First-principles data

Rb₂LiAsO₄ in Cmc2₁, F_O defect (site 3 of 3), 1 in 24; TM (remark: doubtful: it includes the strain energy of another functional's geometry); ΔE_sub 0.10 eV
GaAl7P7As in Cm, Sn substituting for Al (site 1 of 7), 1 in 14; DFT (PBEsol); ΔE_sub 1.84 eV
BaSe3 in P21212, Br substituting for Se (site 2 of 3), 1 in 24; HSE06 hybrid DFT (remark: doubtful: it includes the strain energy of another functional's geometry); ΔE_sub -0.18 eV
TiMoS₂Te₂ in P-6m2, Sc_Mo defect, 1 in 4; rev-vdW-DF2; ΔE_sub -1.39 eV
Sr3CaO4 in Cmmm, S substituting for O (next to 2 Ca and 4 Sr), 1 in 16; r²SCAN+rVV10; ΔE_sub 2.34 eV
trinickel silicide in Pm-3m, Fe_Si defect, 1 in 8; DFT (PBEsol); ΔE_sub 2.19 eV
AgAl₇ in Fm-3m, Zn_Al defect (next to 2 Ag and 10 Al), 1 in 28; r²SCAN+D3(BJ); ΔE_sub 0.15 eV
calcite-type ytterbium orthoborate, Al_B defect, 1 in 8; DFT (PBEsol); ΔE_sub 0.08 eV
Pt₉Sn₂Sb in P4/mmm, Fe_Pt defect (site 2 of 4), 1 in 18; DFT (PBEsol); ΔE_sub 0.69 eV
MoNi₉Al₂ in P4/mmm, Fe_Ni defect (site 3 of 4), 1 in 36; PET-OMat-S (machine-learned potential); ΔE_sub 0.53 eV
InSeO₃F in P2₁/m, H_O defect (2-fold site), 1 in 12; r2SCAN meta-GGA; ΔE_sub 3.75 eV
BaCu₂O₂ in I4₁/amd, Au_Cu defect, 1 in 12; vdW-DF3-opt1 (remark: doubtful: it includes the strain energy of another functional's geometry); ΔE_sub 0.50 eV
CaS₂O₆, Sc_Ca defect in a sheet, 1 in 4; r²SCAN+D3(BJ); ΔE_sub 2.24 eV
FeSi-type PdAl, Ir_Al defect, 1 in 16; r²SCAN-L (remark: doubtful: it includes the strain energy of another functional's geometry); ΔE_sub 2.47 eV
Ag₂ZnSnSTe₃ in Cm, Bi_Te defect (site 2 of 2), 1 in 12; MACE-MPA-0 (machine-learned potential); ΔE_sub 0.89 eV
ScInGaN₃ in Cc, Ti_Sc defect, 1 in 6; SevenNet-0 (machine-learned potential); ΔE_sub 0.08 eV